Simulation summary

* InHf2GeTe2 (P-4m2, tetragonal): r2SCAN+rVV10 relative area of the {0001} form in the equilibrium morphology 49 %